Computed values

Compound; Space group; System; Functional; Remark; Result
W2MoPt; P4/mmm; -; HSE06 hybrid DFT; -; "density of states within about 0.2 eV of the Fermi level 0.566 states/eV per atom; mean Fermi velocity 7.680 10⁵ m/s"
NbMnRuIr; #216; -0.5% biaxial strain parallel to (111); HSE12s; -; "density of states within about 0.2 eV of the Fermi level 0.110 states/eV per atom; spin polarisation near the Fermi level -7.10 %; largest spin moment on one atom 4.406 μB; energy relative to the unstrained cell 1.133 meV/atom; mean in-plane stress, positive in tension -2.408 GPa"
InAl2N3; #164; -; DFT (PBEsol); -; "lowest optical phonon at the zone centre (negative if imaginary) 154.8 cm⁻¹; mean lattice thermal conductivity at 300 K 14.57 W/(m K); lattice thermal conductivity across the c axis at 300 K 15.47 W/(m K); lattice thermal conductivity along the c axis at 300 K 12.77 W/(m K); mean lattice thermal conductivity at 300 K with a single isotope of each element 14.58 W/(m K)"
ReSSe; #12; -; r2SCAN+rVV10; without LO-TO splitting; highest zone-center phonon frequency 354 cm⁻¹
MoZrTa2Si2; #42; -; LDA (VWN); -; density of states within about 0.2 eV of the Fermi level 0.642 states/eV per atom
InRhF6; #148; -; DFT (PBEsol); -; "shear modulus (Hill average) 26.32 GPa; Young's modulus (Hill average) 63.45 GPa; elastic constant C11 60.45 GPa; elastic constant C12 4.30 GPa; elastic constant C13 35.20 GPa"
VNbP2; #26; fixed VWP2 cell; PBEsol+DMFT; -; "largest lasting moment of a d shell in the paramagnet 0.192 μB; largest instantaneous moment of a d shell 1.845 μB; mass enhancement of the quasiparticles 1.192"
Sc3C; #167; -; AM05; doubtful: it includes the strain energy of another functional's geometry; formation energy -0.2 eV per atom
WMoIrCo; #47; +2.4% biaxial strain parallel to (001); r2SCAN meta-GGA; -; "longest distance from Co to its first shell of neighbours 2.752 Å; strain normal to the (001) plane -1.849 %"
Rb2KTlI4; #10; ε_[100] = -2.4%, uniaxial; DFT (PBEsol); -; theoretical smallest direct gap 3.348 eV
Cd2HfO4; #12; +0.75% biaxial strain parallel to (001); DFT-LDA; -; theoretical band gap 1.8 eV
Zr2CSn MAX phase; -; -; r2SCAN meta-GGA; -; formation energy -0.9 eV per atom